HSE run on cubic Y2O3 (Ia-3), vacancy of O, charge +1, spin 1/2, about C1 symmetry, nucleus: Y with 5 O at 2.21 to 2.31 Å, with the most spin (remark: hardly checked against measurements for such a metal; the orbital term is left out, and may be large; the isotropic part lacks core polarization) finished: ⁸⁹Y HFC principal value (smallest in magnitude) = -53.8 MHz, ⁸⁹Y HFC principal value (middle in magnitude) = -54.8 MHz, largest-magnitude principal value of the ⁸⁹Y hyperfine tensor = -72.9 MHz